DFT results

Zr6RuBi2 (#189) by r2SCAN → mean atomic volume 23 A^3/atom
SrCaAuSb (F-43m) by HSE06 → calculated energy gap 0.7 eV